the reactant complex of the gas-phase protolysis RhF5I + HI → RhF4I2 + HF (doublet) was studied in ωB97X-D3(BJ) (remark: spin-contaminated), where its d(F–I) of the shorter extra bond linking the two reactants equals 2.35 Å, its Mayer BO (F-I, shorter additional reactant–reactant bond) equals 0.37, its length of the longer additional bond between the reactants (F-I) equals 2.61 Å, its MBO(F–I) for the longer additional inter-reactant bond equals 0.12, its Hirshfeld fragment charge (first reactant) equals -0.48 e and its sum of atomic spin populations over the first reactant equals 0.29.